Task: estimate the r2SCAN result for Sm3NiGaS7 (space group P63).
Answer: mean force-constant self-term for Sm 123 N/m, mean force-constant self-term for Ni 83 N/m, mean force-constant self-term for Ga 198 N/m and mean force-constant self-term for S 121 N/m

Q: What does r2SCAN+rVV10 give for GeOF₂ (space group Pnna)?
A: The mean force-constant self-term for Ge is 657 N/m, the mean force-constant self-term for O is 319 N/m and the mean force-constant self-term for F is 193 N/m.

Task: estimate the r2SCAN result for MgRuO₄ (space group Pnc2).
Answer: mean force-constant self-term for Mg 150 N/m, mean force-constant self-term for Ru 520 N/m and mean force-constant self-term for O 203 N/m

Q: What does r2SCAN give for Li₆Sr₃Nb₂O₁₁ (space group Pmma)?
A: The mean force-constant self-term for Li is 73 N/m, the mean force-constant self-term for Sr is 141 N/m, the mean force-constant self-term for Nb is 536 N/m and the mean force-constant self-term for O is 181 N/m.

Q: What does r2SCAN give for pentlandite-type Co₈RhS₈?
A: The mean force-constant self-term for Co is 235 N/m, the mean force-constant self-term for Rh is 196 N/m and the mean force-constant self-term for S is 231 N/m.

Task: estimate the r2SCAN+rVV10 result for BaGd2Te4 (space group Pnma).
Answer: mean force-constant self-term for Ba 53 N/m, mean force-constant self-term for Gd 98 N/m and mean force-constant self-term for Te 76 N/m

Task: estimate the r2SCAN+rVV10 result for Ba₂TeSe₅ (space group Cm).
Answer: mean force-constant self-term for Ba 46 N/m, mean force-constant self-term for Te 105 N/m and mean force-constant self-term for Se 81 N/m

Q: What does r2SCAN+rVV10 give for SrCaMgBi₂ (space group Cmc2₁)?
A: The mean force-constant self-term for Sr is 47 N/m, the mean force-constant self-term for Ca is 64 N/m, the mean force-constant self-term for Mg is 68 N/m and the mean force-constant self-term for Bi is 78 N/m.

Task: estimate the r2SCAN result for Na₃BiO₃ (space group I4̄3m).
Answer: mean force-constant self-term for Na 58 N/m, mean force-constant self-term for Bi 342 N/m and mean force-constant self-term for O 143 N/m

Task: estimate the r2SCAN result for AuGaS₂ (space group Cc).
Answer: mean force-constant self-term for Au 113 N/m, mean force-constant self-term for Ga 165 N/m and mean force-constant self-term for S 161 N/m

Task: estimate the r2SCAN result for behoite (Be(OH)₂).
Answer: mean force-constant self-term for Be 284 N/m, mean force-constant self-term for O 448 N/m and mean force-constant self-term for H 269 N/m

Q: What does r2SCAN+rVV10 give for Ag₂(NH₃)₄SO₄ (space group P4̄2₁c)?
A: The mean force-constant self-term for Ag is 141 N/m, the mean force-constant self-term for O is 341 N/m, the mean force-constant self-term for N is 815 N/m, the mean force-constant self-term for H is 263 N/m and the mean force-constant self-term for S is 1201 N/m.

Task: estimate the r2SCAN result for CuCdF₄ (space group I4/mcm).
Answer: mean force-constant self-term for Cu 254 N/m, mean force-constant self-term for Cd 147 N/m and mean force-constant self-term for F 114 N/m

Task: estimate the r2SCAN result for Mg₃MnS₄ (space group P2/c).
Answer: mean force-constant self-term for Mg 76 N/m, mean force-constant self-term for Mn 65 N/m and mean force-constant self-term for S 105 N/m

Q: What does r2SCAN give for Li3AmSb2 (space group P-3m1)?
A: The mean force-constant self-term for Li is 37 N/m, the mean force-constant self-term for Am is 87 N/m and the mean force-constant self-term for Sb is 79 N/m.

Task: estimate the r2SCAN+rVV10 result for Pd₃V₂S₈ (space group P3̄m1).
Answer: mean force-constant self-term for Pd 159 N/m, mean force-constant self-term for V 420 N/m and mean force-constant self-term for S 169 N/m

Task: estimate the r2SCAN result for K₂Sb(CO₃)(PO₄) (space group P2₁/m).
Answer: mean force-constant self-term for K 47 N/m, mean force-constant self-term for Sb 260 N/m, mean force-constant self-term for C 897 N/m, mean force-constant self-term for P 970 N/m and mean force-constant self-term for O 346 N/m

Q: What does r2SCAN give for Cu₂SiTe₂Se (space group Cmc2₁)?
A: The mean force-constant self-term for Cu is 67 N/m, the mean force-constant self-term for Si is 167 N/m, the mean force-constant self-term for Te is 139 N/m and the mean force-constant self-term for Se is 120 N/m.

Q: What does r2SCAN+rVV10 give for Na(CH₄ON₂)Cl·H₂O (space group C2)?
A: The mean force-constant self-term for Na is 55 N/m, the mean force-constant self-term for C is 956 N/m, the mean force-constant self-term for O is 489 N/m, the mean force-constant self-term for N is 863 N/m, the mean force-constant self-term for H is 268 N/m and the mean force-constant self-term for Cl is 43 N/m.

Q: What does r2SCAN+U give for KCr(C2O4)2·2H2O (space group C2/m)?
A: The mean force-constant self-term for K is 25 N/m, the mean force-constant self-term for Cr is 447 N/m, the mean force-constant self-term for H is 235 N/m, the mean force-constant self-term for C is 862 N/m and the mean force-constant self-term for O is 461 N/m.

Q: What does r2SCAN give for MgZrPt₂Bi₂ (space group I4̄2d)?
A: The mean force-constant self-term for Mg is 58 N/m, the mean force-constant self-term for Zr is 169 N/m, the mean force-constant self-term for Pt is 138 N/m and the mean force-constant self-term for Bi is 152 N/m.

Task: estimate the r2SCAN+U result for KBaFeO₃ (space group Cmce).
Answer: mean force-constant self-term for K 33 N/m, mean force-constant self-term for Ba 102 N/m, mean force-constant self-term for Fe 362 N/m and mean force-constant self-term for O 151 N/m

Q: What does r2SCAN give for K₃GeO₃(NH₂) (space group P1̄)?
A: The mean force-constant self-term for K is 47 N/m, the mean force-constant self-term for Ge is 565 N/m, the mean force-constant self-term for O is 190 N/m, the mean force-constant self-term for N is 570 N/m and the mean force-constant self-term for H is 247 N/m.

Q: What does r2SCAN give for Sc₄InN₃ (space group P6₃/mmc)?
A: The mean force-constant self-term for Sc is 211 N/m, the mean force-constant self-term for In is 77 N/m and the mean force-constant self-term for N is 187 N/m.

Task: estimate the r2SCAN+rVV10 result for RbDy₂Cl₇ (space group Pnma).
Answer: mean force-constant self-term for Rb 21 N/m, mean force-constant self-term for Dy 167 N/m and mean force-constant self-term for Cl 74 N/m

Q: What does r2SCAN+U give for FeAl2O4 (space group I41/amd)?
A: The mean force-constant self-term for Fe is 189 N/m, the mean force-constant self-term for Al is 317 N/m and the mean force-constant self-term for O is 267 N/m.

Task: estimate the r2SCAN+rVV10 result for TlErSe₂ (space group R3̄m).
Answer: mean force-constant self-term for Tl 26 N/m, mean force-constant self-term for Er 118 N/m and mean force-constant self-term for Se 87 N/m

Task: estimate the r2SCAN+U result for TiTa₃O₆ (space group R3̄).
Answer: mean force-constant self-term for Ti 314 N/m, mean force-constant self-term for Ta 432 N/m and mean force-constant self-term for O 212 N/m

Q: What does r2SCAN+U give for aeschynite-type YCrWO₆?
A: The mean force-constant self-term for Y is 212 N/m, the mean force-constant self-term for Cr is 354 N/m, the mean force-constant self-term for W is 669 N/m and the mean force-constant self-term for O is 242 N/m.

Task: estimate the r2SCAN result for Ca5Ga6O14 (space group Cmc21).
Answer: mean force-constant self-term for Ca 131 N/m, mean force-constant self-term for Ga 384 N/m and mean force-constant self-term for O 222 N/m

Q: What does r2SCAN+rVV10 give for MgCd₃Se₄ (space group P4̄3m)?
A: The mean force-constant self-term for Mg is 97 N/m, the mean force-constant self-term for Cd is 90 N/m and the mean force-constant self-term for Se is 117 N/m.

Q: What does r2SCAN+U give for U(PO₄)Cl (space group Cmcm)?
A: The mean force-constant self-term for U is 285 N/m, the mean force-constant self-term for P is 971 N/m, the mean force-constant self-term for O is 320 N/m and the mean force-constant self-term for Cl is 63 N/m.